Calculated properties

cubic Ni2AuGe [Fm-3m, #225]; MACE-MPA-0 (machine-learned potential); lowest optical phonon at the zone centre (negative if imaginary): 123.9 cm⁻¹
tetradymite-type Sb2SeTe2, +2.25% uniaxial deformation along [11-20], cell otherwise fixed; SevenNet-0+D3(BJ) (machine-learned potential); lowest optical phonon at the zone centre (negative if imaginary): 39.27 cm⁻¹